Calculated properties

Q: What does LAK ΔSCF on r2SCAN geometries give for a Ga atom (neighbours O at 1.87, 1.93, 1.95, 1.96 and 1.98 Å; nearest metal Zn at 2.87 Å) in amorphous In-Ga-Zn-O (In:Ga:Zn = 2:1:3) (quenched, defect-free, sample ID 3) (remark: not checked against measurements; a learned potential made the glass)?
A: The Ga 2p core-level binding energy shift relative to the Ga average in the defect-free film is -0.20 eV.

Task: estimate the LAK ΔSCF on r2SCAN geometries result for a Ga atom (with a share of the trapped electrons; neighbours O at 1.85, 1.97 and 2.00 Å; nearest metal Zn at 2.40 Å; 1.68 Å from the defect) at an O vacancy (charge 0; the missing O was bonded to 2 Ga and 1 Zn; nearest metals Zn at 1.4 Å, Ga at 1.7 Å, Ga at 3.0 Å, Ga at 3.1 Å and Ga at 3.4 Å) in amorphous Ga-Zn oxide (Ga:Zn = 1:1) (remark: not checked against measurements; a learned potential made the glass).
Answer: Ga 2p core-level binding energy shift relative to the Ga average in the defect-free film -0.77 eV

Q: What does r2SCAN ΔSCF on HSE06 geometries give for a Ga atom (bonded to 4 N at 1.92 to 1.95 Å; 3.8 Å from the defect's centre; 6.2 Å into the GaN from the interface at the Ga face (0001) of GaN) at interstitial H (charge -1; 2.9 Å into the GaN from the interface at the Ga face (0001) of GaN) in a stack of commensurately strained Al0.25Ga0.75N on (0001) GaN (remark: atoms' shifts narrowly missed their lab check; one small model of the interface; the alloy is an ordered stand-in)?
A: The Ga 2p BE shift vs. the same atom without the defect is -0.44 eV.

Task: estimate the HSE06 ΔSCF on r2SCAN geometries result for a Ga atom (with a share of the trapped electrons; neighbours O at 1.84, 1.92 and 1.93 Å; nearest metal In at 2.75 Å; 1.98 Å from the defect) at an O vacancy (charge 0; the missing O was bonded to 1 In, 1 Ga and 1 Zn; nearest metals In at 1.8 Å, Ga at 2.0 Å, Zn at 2.2 Å, In at 3.3 Å and In at 3.5 Å) in amorphous In-Ga-Zn-O (In:Ga:Zn = 2:3:1) (remark: not checked against measurements; a learned potential made the glass; includes a lasting rearrangement of the glass).
Answer: Ga 2p core-level binding energy shift relative to the Ga average in the defect-free film -0.13 eV

Q: What does LAK ΔSCF on r2SCAN geometries give for a Ga atom (with a share of the trapped electrons; neighbours O at 1.94, 1.98, 2.04 and 2.10 Å; nearest metal Ga at 2.55 Å; 1.72 Å from the defect) at an O vacancy (charge 0; the missing O was bonded to 3 Ga; nearest metals Ga at 1.4 Å, Ga at 1.7 Å, Ga at 2.8 Å, Ga at 3.1 Å and Ga at 3.3 Å) in amorphous In-Ga oxide (In:Ga = 1:5) (remark: not checked against measurements; a learned potential made the glass; includes a lasting rearrangement of the glass)?
A: The Ga 2p core-level binding energy shift relative to the Ga average in the defect-free film is -0.26 eV.

Task: estimate the LAK ΔSCF on r2SCAN geometries result for a Ga atom (with a share of the trapped electrons; neighbours O at 1.85 and 1.86 Å; nearest metal In at 2.76 Å; 2.73 Å from the defect) at an O vacancy (charge 0; the missing O was bonded to 1 In and 2 Zn; nearest metals Zn at 1.9 Å, Zn at 2.0 Å, Ga at 2.7 Å, In at 2.7 Å and Zn at 3.5 Å) in amorphous In-Ga-Zn-O (In:Ga:Zn = 1:1:2) (remark: not checked against measurements; a learned potential made the glass).
Answer: Ga 2p core-level binding energy shift relative to the Ga average in the defect-free film 0.12 eV

Task: estimate the PBEsol ΔSCF on HSE06 geometries result for a Ga atom (bonded to 1 H at 1.92 Å and 4 N at 1.96 to 2.02 Å; bonded to the added H; 5.8 Å into the Al0.25Ga0.75N from the interface at the metal face (0001) of Al0.25Ga0.75N) at interstitial H (charge -1; 5.1 Å into the Al0.25Ga0.75N from the interface at the metal face (0001) of Al0.25Ga0.75N) in a stack of Si3N4 on the polar faces of Al0.25Ga0.75N (remark: atoms' shifts narrowly missed their lab check; one small model of the interface).
Answer: Ga 2p BE shift vs. the same atom without the defect -0.63 eV, initial-state Ga 2p binding energy shift relative to the same atom in the defect-free structure -0.63 eV and Ga 2p ΔBE, final-state part (with defect minus without, same atom) 0.00 eV

Task: estimate the r2SCAN ΔSCF result for a Ga atom (neighbours O at 1.82, 1.84, 1.87 and 1.89 Å; nearest metal Zn at 2.81 Å; 2.32 Å from the defect) at interstitial H (charge +1; as a hydroxyl; nearest metals Ga at 2.3 Å, Zn at 2.4 Å, Zn at 2.4 Å, Ga at 2.7 Å and Zn at 2.7 Å) in amorphous In-Ga-Zn-O (In:Ga:Zn = 1:3:2) (remark: not checked against measurements; a learned potential made the glass; without the cell's charged background, about 0.2 eV higher per unit of positive charge).
Answer: Ga 2p core-level binding energy shift relative to the Ga average in the defect-free film -0.03 eV

Q: What does PBEsol ΔSCF on HSE06 geometries give for a Ga atom (bonded to 4 N at 1.87 to 1.99 Å; 3.0 Å from the defect's centre; 1.4 Å into the GaN from the interface at the N face (000-1) of GaN) at a Si dangling bond (backed by three N) (charge 0; spin moment 1 μB; 1.0 Å into the amorphous Si3N4 from the interface at the N face (000-1) of GaN) in a stack of slab of GaN with Si3N4-covered polar faces (remark: atoms' shifts narrowly missed their lab check; one small model of the interface; the mean of any spin-split line)?
A: The Ga 2p core-level shift (CLS) from the mean binding energy inside the GaN in the absence of the defect is 0.00 eV.

Q: What does HSE06 ΔSCF on r2SCAN geometries give for a Ga atom (with a share of the trapped electrons; neighbours O at 1.87, 1.91 and 1.93 Å; nearest metal Zn at 2.51 Å; 1.66 Å from the defect) at an O vacancy (charge 0; the missing O was bonded to 1 Ga and 3 Zn; nearest metals Zn at 1.4 Å, Ga at 1.7 Å, Zn at 1.9 Å, Zn at 2.4 Å and Zn at 3.4 Å) in amorphous GaZnO_x (Ga/Zn = 1/2) (remark: not checked against measurements; a learned potential made the glass)?
A: The Ga 2p core-level binding energy shift relative to the Ga average in the defect-free film is -0.63 eV.

Task: estimate the HSE06 ΔSCF on r2SCAN geometries result for a substitutional Se impurity at the As site in ZB GaAs (charge +1, atom: Ga with 3 As at 2.43 Å and 1 Se at 2.56 Å, 2.6 Å from the defect) (remark: such values missed their lab check, which had only other elements; one k-point can split like atoms by about 0.3 eV).
Answer: Ga 2p core-level shift relative to the perfect crystal 0.58 eV

Task: estimate the r2SCAN ΔSCF result for an O–N defect pair (O_P–N_P) in 3C-GaP (charge +1, atom: Ga with 1 N at 1.96 Å and 2 P at 2.34 Å, 2.0 Å from the defect) (remark: such values missed their lab check, which had only other elements; one k-point can split like atoms by about 0.3 eV).
Answer: Ga 2p core-level shift relative to the perfect crystal 1.18 eV, initial-state Ga 2p binding-energy shift with respect to the pristine crystal 1.06 eV and core-hole screening component of the gallium 2p XPS chemical shift vs. the defect-free crystal 0.12 eV